## Mg2Rh3Al (Cmmm)
DFT (r2SCAN) results
net spin moment: 0.00 μB/atom

## Sc2AsTe (P63/mmc)
DFT (r2SCAN) results
rigidity modulus: 54 GPa
modulus of elasticity: 132 GPa

## Nb2Pd (I4/mmm), (105) surface
DFT (r2SCAN) results
surface formation energy: 1.99 J/m2

## CdBe4Te5 (I-4m2)
hybrid DFT (HSE06) results
computed bandgap energy: 2.47 eV

## TaAl2 (I41/amd)
DFT (r2SCAN) results
formation enthalpy: -0.27 eV/atom

## Zn3SeS2 (Cc), temperature: 300, grain: 20, mass of: S, mass: 79.0
Boltzmann equation in r²SCAN, with S's mass set to 79 results
average lattice thermal conductivity at 300 K (BTE, r2SCAN) with the atomic mass of one element changed: 18.90 W m⁻¹ K⁻¹
largest principal value of the r2SCAN BTE lattice thermal conductivity tensor at 300 K with the mass of one element artificially altered: 19.99 W m⁻¹ K⁻¹
lattice thermal conductivity along the least conductive direction at 300 K (BTE, r2SCAN, one element's atomic mass modified): 17.94 W m⁻¹ K⁻¹
κ_lat anisotropy ratio (max/min) at 300 K from the r2SCAN phonon BTE with mass substitution on a single element: 1.11
κ_lat (avg., isotopically pure, 300 K, r2SCAN-BTE, mass of one element modified): 19.79 W m⁻¹ K⁻¹
mean fractional linewidth ⟨Γ/ω⟩ at T = 300 K from the phonon BTE (r2SCAN, one element assigned a different mass): 0.77 %

## Sr2In3 (Fdd2)
DFT (r2SCAN) results
atomic volume: 32.0 Å³ per atom

## zinc-blende GeSi (F-43m), temperature: 600, bands: hse06, doping: 19
r²SCAN's bands fitted to HSE06's (with spin-orbit coupling) results
E_g used (HSE06+SOC, < 0 for band overlap): 1.04 eV